DFT results

Co<sub>2</sub>FeSi (P4/mmm)
functional: r2SCAN
Co 3d partial density of states at the Fermi level per eV per Co atom: 0.15
Fe 3d partial density of states at the Fermi level per eV per Fe atom: 0.33
Si 3p partial density of states at the Fermi level per eV per Si atom: 0.20